compound	symmetry	functional	formation energy per atom [eV per atom]
AuTaO4	P2/c, No. 13	DFT (PBE)	-1.49